DFT results

Al4SiC4 (space group P63mc), interstitial H
functional: r2SCAN with HSE06 band edges
(1+/1-) charge transition level above the VBM: 1.24 eV
(1+/1-) charge transition level below the CBM: 0.70 eV

bixbyite In2O3, titanium–vacancy pair moving on the indium sublattice, q=-2
functional: RPA+ on r2SCAN's orbitals
remark: The lowest form's or the saddle's largest moves, in the smaller cell and then in HSE06, add up to over 0.8 Å, so HSE06's value is less sure; this method missed its lab check
energy barrier for migration in three dimensions: 2.66 eV

Ca2Zr3O8 (space group C2/m), Ca on Zr's site, site 2a at 0 0 0
functional: HSE06
(0/2-) charge transition level above the VBM: 1.35 eV
(0/2-) charge transition level below the CBM: 4.05 eV

hollandite KCr4O8(100) slab, top layer half a plane of K, then O
functional: r2SCAN
surface formation energy: 0.87 J m-2

Rb2Pt3S4 (space group Fmmm), interstitial Pt
functional: HSE06
(1+/0) charge transition level above the VBM: 0.55 eV
(1+/0) charge transition level below the CBM: 1.82 eV

chalcopyrite BeSiP2(101) slab, top layer half a plane of P, then Be, from the bulk band edges
functional: HSE06
valence band maximum below the vacuum level: 5.54 eV

In2BiSb (space group I-42d), (001) surface, ending in half a plane of In over BiSb
functional: r2SCAN+rVV10
direction-averaged surface stress (tensile positive): 0.6 N/m

Ba8RhPtAu2(001) slab (space group P2/m), top layer half a plane of Au, then 2 Ba
functional: r2SCAN
surface formation energy: 0.47 J m-2

Rb2Pd3Se4 (space group Fddd), rubidium vacancy (VRb)
functional: r2SCAN+rVV10 with HSE06 band edges
(0/1-) charge transition level above the VBM: 0.42 eV
(0/1-) charge transition level below the CBM: 1.21 eV

Mg2InSbN4 (space group Pmn21), indium antisite on the magnesium site (InMg)
functional: DD-RSH-CAM
(1+/0) charge transition level above the VBM: 2.67 eV
(1+/0) charge transition level below the CBM: 0.03 eV

AlVO4 (space group P-1)
functional: r2SCAN
V–O nearest-neighbor distance: 1.64 Å
Al–O nearest-neighbor distance: 1.78 Å

orthorhombic Si2N2O, silver hopping between interstitial positions, q=+1
functional: r2SCAN
remark: this method missed its lab check
barrier height for migration in the [0 0 1] direction: 0.66 eV